the transition state of the gas-phase ligand exchange Ir(Me-amd)(CO)2 + SiH3N(CH3)2 → Ir(N(CH3)2)(CO)2 + SiH3N(C(CH3)(NCH3))(CH3) (singlet path, step 2 of 2; Me-amd: N,N'-dimethylacetamidinate) was studied in ωB97X-D3(BJ), where its Ir-N distance (bond that the reaction breaks) equals 2.23 Å, its Ir-N Mayer bond order (bond that the reaction breaks) equals 0.28, its Si-N distance (bond that the reaction breaks) equals 2.99 Å, its Si-N Mayer bond order (bond that the reaction breaks) equals 0.04, its Ir-N distance (bond that the reaction forms) equals 2.04 Å and its Ir-N Mayer bond order (bond that the reaction forms) equals 0.57.